Computed values

Task: estimate the PBEsol result for Mg2Ge3S3Se2 (R-3m, no. 166).
Answer: K0 70 GPa